Computed values

PET-MAD-S 1.6 (machine-learned potential) run on OsGaO4 [#14], -1% (100) biaxial strain finished: energy relative to the unstrained structure = 2.686 meV atom⁻¹, average in-plane normal stress (+ tensile, − compressive) = -4.253 GPa
vdW-DF-cx run on D019 MoCo3 [P63/mmc] finished: DOS near EF (about ±0.2 eV) = 0.863 states/eV per atom, near-EF spin polarization = -1.97 %, largest atomic spin magnetic moment = 0.281 Bohr magnetons
r2SCAN run on C2H2N4O12 [#14], (010) in-plane biaxial strain of +2.4%, no out-of-plane cell relaxation finished: calculated min. direct gap = 4.588 eV
mTASK run on Na2TlInI4 [#74] finished: calculated E_gap = 4.36 eV